Computed values

crystal & symmetry & case & functional & workfunction [eV] \\
\hline
hexagonal Y$_{3}$IrPd$_{2}$Al$_{3}$ & P-62m & (10-10) surface plane, 12.1 Å film & r2SCAN+SOC & 3.0 \\
hexagonal Mg$_{3}$Sc$_{3}$CuGe$_{2}$ & P-62m & (10-10) surface plane, 18.1 Å film & vdW-DF-C09 & 2.9 \\
tetragonal ordered Zr$_{2.5}$Ti$_{0.5}$Zn$_{2}$ & P4/mmm & (110) surface plane, 6.9 Å film & HSE12 & 4.1 \\
rhombohedral Au$_{4}$In$_{2}$Sb & R-3m & (11-20) surface plane, 9.0 Å film & DFT (PBEsol) & 4.3 \\
tetragonal europium dicarbide & I4/mmm & (100) surface plane, 7.6 Å film & HSE06 hybrid DFT & 3.8 \\
tetragonal FePtCu$_{2}$ & I-4m2 & (100) surface plane, 5.5 Å film & HSE06 hybrid DFT & 4.5 \\
BaCu8P4 & P-1 & (100) surface, 15.1 Å film & r2SCAN meta-GGA & 4.6 \\
Zn4Al & - & (10-11) film, about 10 Å thick ({733} on the underlying cubic axes), with Ag for the outermost Zn & HSE06 hybrid DFT & 4.2 \\
monoclinic Au$_{2}$Ag$_{8}$In & C2/m & (001) surface plane, 12.5 Å film & r2SCAN meta-GGA & 4.2 \\
tetragonal TiNi$_{2}$Ga & P4/mmm & (110) surface plane, 8.5 Å film & optPBE-vdW & 4.4 \\
Ba$_{2}$Sr$_{2}$Zn & - & thin film exposing the (001) face, about 13 Å thick (on the ordered crystal's own axes), with Ca for the outermost Sr & PBEsol+U+SOC & 2.7 \\
tetragonal SrPtAl$_{2}$Si & I4mm & (100) surface plane, 12.6 Å film & DFT (PBEsol) & 3.9 \\
monoclinic SrLaO$_{4}$ & Cm & (010) surface plane, 10.1 Å film & HSE06 hybrid DFT & 4.9 \\
Mo3Cr4 & I4/mmm & (110) surface, 8.4 Å film & DFT-LDA & 4.6 \\
trigonal NbTi$_{2}$SiC$_{4}$ & P3m1 & (11-20) surface plane, 6.5 Å film & optB88-vdW & 3.8 \\
tetragonal HfTiAuCu & P4mm & (110) surface plane, 6.9 Å film & HSE06 hybrid DFT & 4.4 \\